Task: estimate the r2SCAN+SOC result for holes in CrB-type SrGe (remark: The undoped crystal's own electrons and holes change the coefficient by 10 μV/K or more up to 10²¹ per cm³ at 300 K, up to 10²¹ at 600 K and up to 10²¹ at 900 K, and the second set's often at heavier doping and lower temperature too. Those values, of which some even have their sign reversed, hang on the overlap, and on giving electrons and holes the same relaxation time. r2SCAN can close a real gap).
Answer: Seebeck coefficient S at room temperature and doping concentration 1e+18 cm⁻³ -3 μV/K, Seebeck coefficient S at room temperature and doping concentration 1e+19 cm⁻³ -3 μV/K, Seebeck coefficient S at room temperature and doping concentration 1e+20 cm⁻³ -3 μV/K and Seebeck coefficient S at room temperature and doping concentration 1e+21 cm⁻³ -4 μV/K